orthorhombic In2Rh (No. 70) | PET-MAD-S 1.6 (machine-learned potential) | E_form: -0.4 eV atom⁻¹
hexagonal ZnHf2C (No. 194) | DFT (LDA) (remark: doubtful: it includes the strain energy of another functional's geometry) | E_form: -0.6 eV atom⁻¹
monoclinic Bi2MgO6 (No. 12) | DFT-r2SCAN | E_form: -1.2 eV atom⁻¹
monoclinic MoVTi2C4 (No. 12) | rMS-RPBEl (remark: doubtful: it includes the strain energy of another functional's geometry) | E_form: -0.6 eV atom⁻¹
Sr2PtCd3Ga4 (P-4m2) | PET-OMat-S (machine-learned potential) | E_form: -0.4 eV atom⁻¹
tetragonal ordered PbTe0.5S0.5 (No. 123) | MACE-MPA-0 (machine-learned potential) | E_form: -0.4 eV atom⁻¹
rhombohedral SrGeH6 (No. 166) | PET-MAD-S 1.6 (machine-learned potential) | E_form: 0.0 eV atom⁻¹
orthorhombic GaIn2P2As (No. 44) | DFT-r2SCAN | E_form: -0.4 eV atom⁻¹
trigonal Cd6Sr2RaAs6 (No. 162) | DFT-PBEsol | E_form: -0.6 eV atom⁻¹
trigonal Ni2Pt5Si2Ge2 (No. 156) | r²SCAN-L (remark: doubtful: it includes the strain energy of another functional's geometry) | E_form: -0.3 eV atom⁻¹
triclinic In3AlScYTe6 (No. 1) | DFT-PBEsol | E_form: -0.6 eV atom⁻¹
LaMn2 (Fd-3m) | DFT-HSE06 (remark: not the ground state; doubtful) | E_form: 0.1 eV atom⁻¹